Calculated properties

We ran r2SCAN on HSE06 geometries on the Zr–Ti complex (Zr_Hf–Ti_Hf) in monoclinic HfO2 (charge -2, spin 1, about C1 symmetry, nucleus: Zr with 7 O at 1.96 to 2.31 Å, part of the defect, 3.91 Å from the atom with the most spin) (remark: not checked against measurements) and found that its C_Q(⁹¹Zr) is -33.5 MHz.